Compound	System	Method	H···O distance to the nearest acceptor that the N–H bond points toward [angstrom]	Nitrogen–oxygen distance from the donor to the closest acceptor that its N–H bond points towards [angstrom]	Angle at H between the donor N and the nearest acceptor (O) that the N-H group faces [°]
bixbyite diindium trioxide	interstitial H atom complexed with N incorporated on the O sublattice, charge 0, C1 symmetry, atom: the defect's H, with 1 N as neighbours	DFT-r2SCAN	2.01	2.8	132